Calculated properties

Task: estimate the GGA-PBEsol result for the (11-20) surface of HgSbAs (R3m) (9.7 Å film).
Answer: mean distance to the nearest neighbour 2.747 Å, distance between the film's outermost nuclei 8.455 Å and shortest distance between two atoms 2.600 Å

Q: What does r²SCAN give for CaMg2Ir(100) (#63) (10.6 Å film)?
A: The mean distance to the nearest neighbour is 2.713 Å, the distance between the film's outermost nuclei is 8.433 Å and the shortest distance between two atoms is 2.596 Å.